Calculations on NbMoCo4 (space group P-3m1) with HSE06 yield a calculated bandgap energy of 0.00 eV.
With HSEsol, we obtain for a sheet of NbTeSeI2 (space group C2/m) (1 layer) a calculated bandgap energy of 1.90 eV.